Computed values

Task: estimate the r2SCAN+rVV10 result for Ge2CdO2I2 (C2/m).
Answer: mean bond length between the Ge site and its 3 nearest neighbours 2.088 Å

Task: estimate the DFT-r2SCAN result for ordered KGeAs₀.₅Sb₀.₂₅P₀.₂₅ (Cm, no. 8).
Answer: mean bond length between the Ge site and its 3 nearest neighbours 2.571 Å

Task: estimate the DFT-r2SCAN result for ordered YSi₁.₂₅Ge₀.₇₅ (C2, no. 5).
Answer: mean bond length between the Ge site and its 3 nearest neighbours 2.455 Å